Simulation summary

| crystal | symmetry | case | functional | remark | result |
|---|---|---|---|---|---|
| amorphous Ta2O5 surface with an OH density of 4.7 nm⁻² | - | reaction Mo(C6H6)2 → Mo(C6H6)* + C6H6, 1.27 nm² supercell | HSE06-D3(BJ)//r²SCAN+rVV10 | not checked against measurements; a structure isn't fully relaxed; one patch of a glass that a learned potential made; the slab has a lower form | ΔE, separated reactants → separated products 1.65 eV; reaction energy including product desorption, relative to the separated reactants, with the surface annealed 1.16 eV |
| reaction in which H2O2 oxidizes the Si-Si bond of the silicon model cluster SiH2(OH)-SiH3 in water | - | multistep oxidation in 1 M etchant with 3 extra explicit solvent waters | ωB97M-V/C-PCM//B3LYP-D4 | this method missed its lab check; the change with temperature is unreliable | lg(k/s⁻¹) per bond from Eyring theory at 80 °C and c(etchant) = 1 mol/L -1.3 |
| the reactant complex of the gas-phase reaction Al(CH3CH(CH3)O)(CH3)2 + Si(NH2)(OSiH3)3 → Al(NHSi(OSiH3)3)(CH3)2 + CH3CH(CH3)OH | - | singlet; second reactant: a molecular model of an amino group on oxide; surface modeled: silicon oxynitride | ωB97X-D3(BJ) | - | scissile Al–O bond distance 1.77 angstrom; MBO of the Al–O bond that breaks in the reaction 0.84; scissile H–N bond distance 1.02 angstrom; MBO of the H–N bond that breaks in the reaction 0.88; Al-N bond distance (bond that forms during the reaction) 2.04 angstrom; Al-N Mayer bond order (bond formed by the reaction) 0.56 |
| amorphous InGaZnO4 of low density (5.24 g/cm³) | - | O atom (bonded to 1 In, 1 Ga and 1 Zn; to 1 In, 1 Ga and 2 Zn without the defect; 3.37 Å from the defect) at interstitial H (charge -1; as a hydroxyl; nearest metals Ga at 2.5 Å, In at 2.6 Å, In at 2.9 Å, Ga at 2.9 Å and In at 3.0 Å) | r²SCAN | not checked against measurements; a learned potential made the glass; metals trap two of the electrons, and in HSE06 such forms are almost never as stable as charge +1; includes a lasting rearrangement of the glass; without the cell's charged background, about 0.2 eV higher per unit of positive charge; with the core hole its sign may differ | O 1s BE shift (initial state only) vs. mean O BE of the defect-free film -0.55 eV; initial-state O 1s core-level shift (CLS) from the same atom's binding energy in the pristine structure -0.40 eV |
| Cl/Si(001)-(2×1) with rebonded SB-type steps | - | reaction H2(g) + Cl* → H* + HCl(g) (exchange with a surface group; the two bonds swap partners) at a surface Si atom that is rebonded to a step, 4.73 nm² surface cell | transition-state theory on r²SCAN+rVV10 | not checked against measurements | lg(r/s⁻¹) per free surface site, gas → TS, 1 Torr, 400 °C -10.2; lg(r/s⁻¹) per free surface site, gas → TS, 1 Torr, 600 °C -6.9; lg(r/s⁻¹) per free surface site, gas → TS, 1 Torr, 800 °C -4.7; lg(r/s⁻¹) per free surface site, gas → TS, 1 Torr, 1000 °C -3.3 |
| sigma-3 asymmetric tilt grain boundary (55-1)/(117) with tilt axis [1-10] in fcc Au | - | - | r²SCAN | - | smallest distance between two Au atoms 2.80 angstrom |
| clean ZrN(100) | - | surface Zr atom (bonded to 5 N; 0.1 Å below the surface's top heavy atom; one of 13 alike) | r²SCAN+rVV10 | - | distance from Zr to its nearest bonded N neighbour 2.17 angstrom; longest Zr–N bond 2.29 angstrom |
| SiO2 | P3121 | trigonal α-quartz lattice, (0001)[-12-10] shear loading, other strains unconstrained | r²SCAN | the indices depend on the axes' setting, which may be turned 180° about c from the usual one; past the peak, where the crystal may have given way; past the first instability in r2SCAN | bond distance r_Si–O (bond with the largest elongation, shear strain 14.9%) 1.630 angstrom |
| bare Cu(111) surface | - | surface Cu atom (bonded to 9 Cu, and to F of the adsorbate; level with the adsorbate-free surface's top heavy atom; one of 3 alike) beside reacted ClF (split into F (on Cu) and Cl (on Cu)), θ = 1.14 nm⁻² | RPBE ΔSCF on r²SCAN+rVV10 geometries | its lab check passed, but had no case like this; other products may be lower | binding energy Eb of the copper 2p3/2 level with respect to the Fermi energy after calibration to one experimental line 932.36 eV; Cu 2p3/2 binding energy shift relative to the substrate peak -0.45 eV |
| amorphous InZnO_x (In/Zn = 1/1) | - | O atom (neighbours Zn at 1.95 Å (which has 4 O), Zn at 1.96 Å (5 O), In at 2.14 Å (4 O), In at 2.62 Å (6 O); 2.73 Å from the defect) at interstitial H (charge -1; as H on metal; nearest metals In at 1.8 Å, Zn at 2.3 Å, Zn at 2.6 Å, Zn at 2.7 Å and In at 3.2 Å) | LAK on r²SCAN geometries | such values missed their lab check; a learned potential made the glass; usually not the lowest form at this charge | nuclear quadrupole coupling constant C_Q of ¹⁷O -1.38 MHz; electric-field-gradient (EFG) asymmetry η 0.44 |
| hexagonal CdSe | - | Cl_i defect | DD-RSH-CAM | a lower state may be missing; spin-orbit coupling matters here, and is left out; a charge may not be stable; the guest may have taken a host atom's site; this method missed its lab check | ε(2+/+) − Ev 0.29 eV; Ec − ε(2+/+) 1.81 eV |
| solid Zn(C8H16NS2)2 (C8H16NS2 has SMILES CCCN(C(=S)[S-])C(C)CC) | - | crystalline molecular solid, P21/c, 4 formula units per primitive unit cell, crystallographic disorder removed in the model | rev-vdW-DF2 | - | mean Zn-S bond length 2.359 angstrom; shortest intermolecular S···S distance 3.20 angstrom; shortest intermolecular sulfur–hydrogen contact distance 2.69 angstrom; shortest intermolecular carbon–hydrogen contact distance 2.73 angstrom; shortest intermolecular zinc–carbon contact distance 3.87 angstrom |
| amorphous Si3N4 with 4.3 NH2 and 4.3 NH per nm² | - | reaction [C5H7O2]* + Mo(NtBu)2(NMe2)2 → NMe2* + [C5H7O2]Mo(NtBu)2(NMe2) (Mo(NtBu)2(NMe2)2 = bis(tert-butylimido)bis(dimethylamido)molybdenum) at a full inhibitor layer of acetylacetone (enol) (bound by Hacac + NH2* → C5H7O2* + NH3; 3.4 per nm²), less one molecule per cell,, 1.16 nm² cell | rev-vdW-DF2//r²SCAN+rVV10 | not checked against measurements; crowded by its periodic images; from a constrained structure, not a true saddle; its edge-sharing tetrahedra may be unusually reactive; one patch of a glass that a learned potential made; the slab has a lower form | Ea from the adsorbed state 4.52 eV |
| clean tantalum (110) surface | - | ordered monolayer of the phosphonic acid C18H39O3P (R-PO(OH)2 → RPO3H* + ½ H2, R = octadecyl), surface density 4.35 molecules per nm², 1 in each cell | optB88-vdW on rev-vdW-DF2 geometries | this kind of calculation missed its lab check; such changes were mostly too negative; noisy by about 0.05 eV | work function change upon coating -2.43 eV |
| GaAl3P4 | P-43m | Mo_Al defect, ordered alloy | DD-RSH-CAM | - | dNN(Mo–P) at q = +1 2.37 angstrom; molybdenum displacement from the lattice site in the +1 charge state 0.01 angstrom; dNN(Mo–P) at q = 0 2.41 angstrom; molybdenum displacement from the lattice site in the 0 charge state 0.07 angstrom; dNN(Mo–P) at q = -1 2.44 angstrom; molybdenum displacement from the lattice site in the -1 charge state 0.02 angstrom |
| ZrRu2 | P63/mmc | r2SCAN structure | LAK + Boltzmann transport with a constant mean free path | the same calculation in r2SCAN missed its lab check; the mean Hall coefficient's sign depends on the scattering that is assumed | 295 K ordinary Hall coeff. (low field, B along a, − for electrons, + for holes) 1.32 ×10⁻¹⁰ m³/C; normal Hall coefficient at 295 K in a weak magnetic field parallel to c (negative for n-type conduction) -1.77 ×10⁻¹⁰ m³/C; direction-averaged ordinary low-field Hall coefficient RH at 295 K (negative for electrons) 0.292 ×10⁻¹⁰ m³/C |
| the gas-phase dissociation n-C4F9⁺ → n-C3F7 + CF2⁺ | - | parent molecule: nonafluorobutyl radical | ωB97M-V//ωB97X-D3(BJ) | not checked against measurements | ΔE of dissociation at 0 K 4.70 eV |
| alpha-Al2O3 | R-3c | Se on O's site, net spin 1 μB at charge +3 and 0 μB at charge +2, in a metastable form at charge +3 | DD-r²SCAN | one charge is never the lowest (negative U); such values missed their lab check | ΔE_rel at q = +3, initial geometry q = +2 1.41 eV; Huang–Rhys factor on the q = +3 potential energy surface, starting from the q = +2 structure 31; 1D effective phonon energy ħΩ, charge +3, +3/+2 CCD 37 meV; ΔE_rel at q = +2, initial geometry q = +3 1.73 eV; Huang–Rhys factor on the q = +2 potential energy surface, starting from the q = +3 structure 36; 1D effective phonon energy ħΩ, charge +2, +3/+2 CCD 41 meV |
| amorphous Ga2O3 | - | O atom (bonded to 3 Ga; 3.10 Å from the defect) at an O vacancy (charge 0; the missing O was bonded to 3 Ga; nearest metals Ga at 1.5 Å, Ga at 1.6 Å, Ga at 2.2 Å, Ga at 3.4 Å and Ga at 3.5 Å) | r²SCAN | not checked against measurements; a learned potential made the glass; with the core hole its sign may differ | O 1s BE shift (initial state only) vs. mean O BE of the defect-free film 0.50 eV; initial-state O 1s core-level shift (CLS) from the same atom's binding energy in the pristine structure 0.03 eV |
| freestanding (111)-oriented Hf0.5Zr0.5O2 thin film 5 cation layers thick, cut from the ferroelectric orthorhombic Pca2_1 phase | - | polarization along the c axis, alternating Hf/Zr layers, coverage of 2 H2O per 45 Å² on each surface | one-shot HSE06 on r²SCAN+rVV10 orbitals and geometries | not checked against measurements; includes the effect of the field from its faces' net charge | surface excess energy per unit area relative to the parent crystal and gaseous H2O at 0 K, averaged over both sides 0.433 J m⁻²; relative energy (references: bulk monoclinic P21/c and free H2O, 0 K) 188.9 meV per cation |
| amorphous indium gallium zinc oxide (In:Ga:Zn = 2:1:1 in atomic ratio) with interstitial hydrogen | - | Fermi energy at EC, chemical potential set by ½H2 | HSE06 | a learned potential made the glass; the activation energy is too high, to judge by measurements | standard deviation over samples of the lowest formation energy plus long-range migration barrier, charge +1 0.08 eV |
| SiBr2I adsorbed on Si-terminated C49-TiSi2(021) (axes a < c < b) | - | - | RPBE//rev-vdW-DF2 | the same calculation in rev-vdW-DF2 missed its lab check; the surface itself rearranges; a bond is so stretched that an adsorbate may be little more than its pieces; some starts fell apart, so it may be short-lived | E_f (vs. HBr(g), SiH4(g), HI(g), H2(g)) -1.75 eV |
| cyclo[C(CCH2)CCCHCH]* → CH2CC(C)CHCHC* on the Ni/Si-terminated (111) surface of NiSi | - | - | harmonic transition-state theory on r²SCAN+rVV10//rev-vdW-DF2 | the same calculation in rev-vdW-DF2 missed its lab check on barriers; the surface itself rearranges; the barrier may be too low, as DFT didn't follow the whole path; a much lower path may exist | log₁₀ of the forward rate constant kf (s⁻¹) at 200 °C -9.8; log₁₀ of the forward rate constant kf (s⁻¹) at 300 °C -5.9; log₁₀ of the forward rate constant kf (s⁻¹) at 400 °C -3.2; 300 °C reverse rate constant, log10(k/s⁻¹) 3.3 |
| amorphous Sc20Al80 | - | melt-quenched | PBEsol | a learned potential made the glass | smallest distance between two scandium atoms 3.03 angstrom; minimum Sc–Al pair distance r_min 2.66 angstrom; smallest distance between two aluminum atoms 2.52 angstrom |
| Mo | Im-3m | diffusion of interstitial C, path: the lowest for long-range travel | PBEsol | - | migration energy ΔEm 1.34 eV |
| gaseous Ge(OMe)2⁻ | - | doublet, anion of: dimethoxogermanium | ωB97X-D3(BJ) | - | zero-point energy 2.227 eV |
| gaseous ZnHPh | - | - | PBE0-D3(BJ) | - | electric dipole moment 0.50 D; HOMO level -7.24 eV; calculated energy difference between the LUMO and the HOMO 6.34 eV; ZPVE 254.2 kJ mol⁻¹; S⦵(298 K) 337 J/(mol K); harmonic wavenumber of the strongest infrared band 1957 cm^-1 |
| free-standing h-BN monolayer with one six-membered ring removed, plus one Ag adatom | - | - | r²SCAN+rVV10 | this method missed its lab check | binding energy at the global-minimum site with respect to the free atom, positive if bound 3.31 eV; relative energy of the deepest site (zero: Ag atom in its bulk) -0.15 eV; energy relative to an adatom on the pristine sheet at its deepest site -3.02 eV |
| gas-phase electron-impact dissociative ionization e + IrHCl2 → IrCl2⁺ + H + 2e | - | - | PBE0-D3(BJ)//ωB97X-D3(BJ) | not checked against measurements | thermodynamic threshold energy at 0 K 12.47 eV |
| La-doped monoclinic ZrO2 (P21/c) with La on 6.25% of cation sites and charge-compensating vacancies on 1.56% of O sites | - | on a (111) polar-phase template at +1% epitaxial strain, in its own energetically favored orientation, one Zr30La2O63 quasirandom configuration | HSE06 on r²SCAN+rVV10 geometries | not checked against measurements | calculated bandgap (counting any defect levels) 4.98 eV |
| atomic nitrogen incorporated interstitially just below the (111)-oriented Ir surface | - | N: 1.7 at./nm², strongest-binding site ≤ 2.15 Å deep | rev-vdW-DF2 | this method missed its lab check on pure metals | N absorption energy E_abs referenced to gas-phase NH3 − 3/2 H2 (negative values are exothermic) 2.50 eV; energy relative to adsorbed N 1.94 eV |
| a-InGaZnO (In:Ga:Zn = 3:1:2) | - | In atom (bonded to 6 O; to 5 O without the defect; 2.78 Å from the defect) at interstitial H (charge -1; as a hydroxyl; nearest metals Zn at 2.3 Å, In at 2.4 Å, In at 2.7 Å, In at 2.8 Å and In at 3.0 Å) | LAK on r²SCAN geometries | such values missed their lab check, which had only other elements; a learned potential made the glass; metals trap two of the electrons, and in HSE06 such forms are almost never as stable as charge +1; includes a lasting rearrangement of the glass | QCC C_Q for In-115 263 MHz |